Computed values

When C4H8N2O4 in C2/m (+2.4% shear strain between [100] and [010]) is calculated with HSE06+D3, the calculated E_gap is 4.43 eV.

When orthorhombic CdSnO2 in Pmn2_1, no. 31 (uniaxially strained by +1.5% along [010]) is calculated with DFT-LDA, the calculated E_gap is 0.00 eV.